RbBrF2(11-20) slab [R-3m, #166], 4.6 Å film by DFT (r2SCAN) => valence band maximum below the vacuum level 6.79 eV
MgCd2S3 [Immm], (001) surface, 11.3 Å film by DFT (r2SCAN) => valence band maximum below the vacuum level 5.55 eV
MgZnTe2(010) slab [Pna2_1, #33], 13.3 Å film by DFT (r2SCAN) => valence band maximum below the vacuum level 5.82 eV
sodium peroxide (NaO) [Immm, #71], (010)-oriented surface, 9.7 Å film by TASK => valence band maximum below the vacuum level 3.52 eV
Sr2YSbO6(11-20) slab [R-3, #148], 11.7 Å film by r2SCAN+D3(BJ)-ATM => valence band maximum below the vacuum level 5.93 eV
ZnIn4P4S(11-20) slab [R3m, #160], 8.2 Å film by SCAN+rVV10 => valence band maximum below the vacuum level 5.51 eV
Ga3TeSeS [Cm], sheet, 1 layer by HSE06+D3 (remark: doubtful) => valence band maximum below the vacuum level 5.71 eV
sodium nickel oxide (NaNiO2) [Pmmn, #59], (100)-oriented surface, 4.2 Å film by r2SCAN+rVV10 => valence band maximum below the vacuum level 4.28 eV
BaN3Cl [P21/m], (010) surface, 6.7 Å film by HISS => valence band maximum below the vacuum level 6.76 eV
BaAgInP2(001) slab [C2/m, #12], 9.1 Å film by vdW-DF-C09 => valence band maximum below the vacuum level 2.74 eV
MgCdO2(010) slab [Pmmn, #59], 4.5 Å film by HSEsol => valence band maximum below the vacuum level 5.78 eV
Ge6TeSe5 [Cm], (010) surface, 17.8 Å film by rev-vdW-DF2 => valence band maximum below the vacuum level 5.02 eV
KAl2NbO6 [C2/c], (001) surface, 11.3 Å film by hybrid DFT (HSE06) => valence band maximum below the vacuum level 6.78 eV
SiSSe [P2_1/c, #14], sheet, 3 layers by HSE06+D3 => valence band maximum below the vacuum level 6.88 eV
Mo2S3Te [P2/m], sheet, 2 layers by SCAN+rVV10 => valence band maximum below the vacuum level 4.60 eV
AgBS2 [C2/c], (001) surface, 11.6 Å film by DFT-PBEsol => valence band maximum below the vacuum level 5.94 eV